DFT results

Calculations on hexagonal PdIrSi [P-62m] with DFT-PBE yield a formation energy per atom of -0.5 eV atom⁻¹.
Calculations on hexagonal TiMoN<sub>2</sub> [P-6m2] with MACE-MPA-0 (machine-learned potential) yield a formation energy per atom of -1.0 eV atom⁻¹.